| compound | space group | system | method | remark | result |
|---|---|---|---|---|---|
| H at the symmetric [1-210] tilt grain boundary with (10-11) boundary plane in hcp Ru | - | one solute per 0.66 nm² of boundary area | RPBE | only its sign in r2SCAN was checked against measurements | Rice-Wang change in the work of separation per solute atom (negative if embrittling) (solute at its most stable site on either fracture surface) -0.88 eV |
| tetragonal La2BiN | No. 129 | r2SCAN-relaxed structure | LAK + Boltzmann transport with a constant mean free path | the same calculation in r2SCAN missed its lab check; without dispersion, so weakly bound layers or chains may lie too far apart; its Fermi surface is small, so slight doping could change this greatly; it has a gap, or nearly one, in some functional, so may be no metal | apparent carrier density from the size of the mean Hall coefficient at 295 K 0.0291 ×10²² cm⁻³; Hall mobility at 295 K per nm of mean free path 4.05 cm²/(V s) |